Simulation summary

[PBEsol] tetragonal Pb2FeNbO6 (P4/mmm), under biaxial strain of +0.8% in the (001) plane (remark: doubtful): energy relative to the unstrained cell = 1.132 meV/atom, mean in-plane stress, positive in tension = 2.248 GPa
[SevenNet-0 (machine-learned potential)] wurtzite cadmium telluride, under biaxial strain of -1% in the (0001) plane: energy relative to the unstrained cell = 1.287 meV/atom, mean in-plane stress, positive in tension = -0.565 GPa
[SevenNet-0 (machine-learned potential)] tetragonal BST50 (BaSrTi2O6) (I4mm), strained +1.5% in shear between [001] and [100] (remark: doubtful: the reference from which the result counts may be unsound): energy relative to the unstrained cell = 0.409 meV/atom
[SevenNet-0 (machine-learned potential)] orthorhombic Fe2CoNi5 (Pmmm), under biaxial strain of -0.8% in the (100) plane: energy relative to the unstrained cell = 0.730 meV/atom, mean in-plane stress, positive in tension = -1.272 GPa
[LDA] hexagonal In2GaAlO6 (P-6m2), under biaxial strain of -1.5% in the (0001) plane: energy relative to the unstrained cell = 6.031 meV/atom, mean in-plane stress, positive in tension = -5.964 GPa
[MACE-MPA-0 (machine-learned potential)] monoclinic In4PAs2Sb (Cm), under biaxial strain of -2.25% in the (001) plane: energy relative to the unstrained cell = 6.659 meV/atom, mean in-plane stress, positive in tension = -1.575 GPa
[PET-OMat-S (machine-learned potential)] tetragonal MnCoPd3Ni3 (P-4m2), under biaxial strain of +1% in the (001) plane: energy relative to the unstrained cell = 1.599 meV/atom, mean in-plane stress, positive in tension = 1.923 GPa
[CHGNet 0.3.0 (machine-learned potential)] barium monoferrite (BaFe2S4) (I4/m), uniaxial ε_[100] = +2%, ε⊥ = 0: energy relative to the unstrained cell = 0.591 meV/atom, uniaxial stress, positive in tension = 0.428 GPa